DFT results

Cl10Cs4Mn3 (space group I4/mmm, #139) (at 300 K) was studied in r2SCAN+U+rVV10, where its lattice thermal conductivity (a) equals 1.2 W/(m K), its lattice thermal conductivity (b) equals 1.2 W/(m K) and its lattice thermal conductivity (c) equals 0.53 W/(m K).
Fe2Mg3O7 (space group Cmc2_1, #36) (at 600 K) was studied in r2SCAN+U, where its lattice thermal conductivity (a) equals 2.4 W/(m K), its lattice thermal conductivity (b) equals 2.5 W/(m K) and its lattice thermal conductivity (c) equals 2.3 W/(m K).
B2BaF2O6Zn3 (space group P-3, #147) (at 300 K) was studied in r2SCAN, where its lattice thermal conductivity (a) equals 2.4 W/(m K), its lattice thermal conductivity (b) equals 2.4 W/(m K) and its lattice thermal conductivity (c) equals 1.7 W/(m K).
P2Sr2Zn (space group Ibam, #72) (at 600 K) was studied in r2SCAN+rVV10, where its lattice thermal conductivity equals 1.5 W/(m K), its isotopically pure lattice thermal conductivity equals 1.5 W/(m K), its lattice thermal conductivity in 100 nm grains equals 1.2 W/(m K), its lattice thermal diffusivity equals 0.90 mm²/s, its isochoric heat capacity equals 1.65 MJ/(m³ K) and its heat capacity weighted anharmonic linewidth percent of frequency equals 5.2.
Within r2SCAN+rVV10, MnPtSe4 (space group C2/m) (at 600 K) is found to have a lattice thermal conductivity of 6.5 W/(m K), an isotopically pure lattice thermal conductivity of 6.6 W/(m K), a lattice thermal conductivity in 100 nm grains of 4.8 W/(m K), a lattice thermal diffusivity of 3.4 mm²/s, an isochoric heat capacity of 1.92 MJ/(m³ K) and a heat capacity weighted anharmonic linewidth percent of frequency of 1.4.
Within r2SCAN+U, Ca2NiWO6 (space group P21/c) (at 600 K) is found to have a lattice thermal conductivity of 2.8 W/(m K), an isotopically pure lattice thermal conductivity of 2.8 W/(m K), a lattice thermal conductivity in 100 nm grains of 2.4 W/(m K), a lattice thermal diffusivity of 0.82 mm²/s, an isochoric heat capacity of 3.36 MJ/(m³ K) and a heat capacity weighted anharmonic linewidth percent of frequency of 4.8.
AgBiO2 (space group P2_1/m, #11) (at 300 K) was studied in r2SCAN+rVV10, where its lattice thermal conductivity equals 3.6 W/(m K), its isotopically pure lattice thermal conductivity equals 3.6 W/(m K), its lattice thermal conductivity in 100 nm grains equals 2.7 W/(m K), its lattice thermal diffusivity equals 1.7 mm²/s, its isochoric heat capacity equals 2.13 MJ/(m³ K) and its heat capacity weighted anharmonic linewidth percent of frequency equals 3.1.
Ba3Al2N4 (space group C2/c) (at 600 K) was studied in r2SCAN, where its lattice thermal conductivity equals 1.4 W/(m K), its isotopically pure lattice thermal conductivity equals 1.4 W/(m K), its lattice thermal conductivity in 100 nm grains equals 1.3 W/(m K), its lattice thermal diffusivity equals 0.62 mm²/s, its isochoric heat capacity equals 2.23 MJ/(m³ K) and its heat capacity weighted anharmonic linewidth percent of frequency equals 5.6.
Within r2SCAN, L10 MnPd (space group P4/mmm, #123) (at 600 K) (remark: metallic, and in good metals electrons carry most of the heat; by PBEsol, their part is 61 W/(m K) at 300 K; the lattice part leaves out scattering by electrons, so may be too high) is found to have a lattice thermal conductivity of 5.8 W/(m K), an isotopically pure lattice thermal conductivity of 5.9 W/(m K), a lattice thermal conductivity in 100 nm grains of 5.0 W/(m K), a lattice thermal diffusivity of 2.1 mm²/s, an isochoric heat capacity of 2.78 MJ/(m³ K) and a heat capacity weighted anharmonic linewidth percent of frequency of 1.9.
HfO6Sr4 (space group R-3c, #167) (at 300 K) was studied in r2SCAN, where its lattice thermal conductivity equals 2.9 W/(m K), its isotopically pure lattice thermal conductivity equals 2.9 W/(m K), its lattice thermal conductivity in 100 nm grains equals 2.3 W/(m K), its lattice thermal diffusivity equals 1.3 mm²/s, its isochoric heat capacity equals 2.27 MJ/(m³ K) and its heat capacity weighted anharmonic linewidth percent of frequency equals 2.8.
Within r2SCAN+rVV10, AlBaGaSe4 (space group P4/nbm, #125) (at 600 K) is found to have a lattice thermal conductivity (a) of 0.93 W/(m K), a lattice thermal conductivity (b) of 0.93 W/(m K) and a lattice thermal conductivity (c) of 2.3 W/(m K).
Within r2SCAN+U, B3CoLaO7 (space group Cmme, #67) (at 300 K) is found to have a lattice thermal conductivity (a) of 9.7 W/(m K), a lattice thermal conductivity (b) of 10 W/(m K) and a lattice thermal conductivity (c) of 9.2 W/(m K).